Calculated properties

YSc2N3 in Immm, no. 71 by PBE0 → calculated band gap 1.65 eV
WAlN2 in P3m1, no. 156, (0001) biaxial strain, ε = -1.2% by r2SCAN → calculated band gap 0.00 eV
TiF2Br2 in Cmmm, -2% biaxial strain in the (010) plane by LDA → calculated band gap 0.15 eV
CsCl-type LiAg in Pm-3m, +2% uniaxial strain along [110], other dimensions held by r²SCAN+D4 → calculated band gap 0.00 eV
Al4HfZrC5 in R3m, no. 160, +3% (0001) biaxial strain, out-of-plane dimension fixed by PBEsol → calculated band gap 0.00 eV
ordered CsBr0.5I0.5 in P4/mmm, no. 123 by GW (G₀W₀@PBE) → calculated band gap 5.51 eV
MoSSe, atomically thin sheet, biaxial in-plane strain ε = +1% by PBE → calculated band gap 1.35 eV
Zr2SnPtSe8, atomically thin sheet by HSE06@PBE (remark: doubtful: the k-points may have missed a band edge, or a crossing of bands) → calculated band gap 0.93 eV
BAlPBi in R3m, no. 160, under 4 GPa by r²SCAN+D3(BJ) → calculated band gap 0.00 eV
C40 VSi2 in P6222, +3% biaxial strain in the (0001) plane, other dimensions held by PBEsol → calculated band gap 0.00 eV [experiment: unstrained VSi2 (P6222): band gap 0 eV (a metal, no gap)]
HfVNiSi2 in I-4m2, no. 119 by PBEsol → calculated band gap 0.00 eV
SnSSe, sheet by HSE06+SOC → calculated band gap 1.50 eV
In2GaAl3N6 in Cm, no. 8 by PBE0@PBE → calculated band gap 3.20 eV
ordered Sn0.5Ge0.5O2 in P-3m1, no. 164 by GW (G₀W₀@PBE) → calculated band gap 2.74 eV
Al4NbRu5 in P4/m by optB86b-vdW → calculated band gap 0.00 eV
Se in P3121 by PBE0+D4+SOC → calculated band gap 1.48 eV [experiment: band gap 1.85 eV (300 K)]
Hf3ZrS8 in C2/m, +2% uniaxial strain along [001] by HSE06@PBE → calculated band gap 1.71 eV
Ga2AlP3 in P3m1, +1% biaxial strain in the (11-20) plane by PBE → calculated band gap 1.59 eV
Ni4AuCuSn2 in R-3m, no. 166, -3.6% (10-10) biaxial strain, out-of-plane dimension fixed by PBE → calculated band gap 0.00 eV
marcasite-type OsP2, -0.8% [010] uniaxial strain by GW (G₀W₀@PBE) → calculated band gap 0.94 eV [experiment: unstrained OsP2 (Pnnm): optical gap 1.2 eV (ceramic, 298 K, approximate, sintered sample, diffuse reflectance)]
SrCaNCl in R3m, no. 160, (0001) biaxial strain, ε = +2.4% by PBE → calculated band gap 2.17 eV
TaNbSe2S2I4, sheet by PBE → calculated band gap 1.41 eV
Ag3Sb in Pmm2, +1% biaxial strain in the (001) plane, other dimensions held by SCAN → calculated band gap 0.00 eV [experiment: unstrained Ag3Sb (phase not stated): band gap 0 eV (metallic, no gap)]
Sb5Al3P4As4 in P1 by HSE06 (remark: doubtful: the step to a band edge, which was taken from another method's bands, may not hold here) → calculated band gap 0.41 eV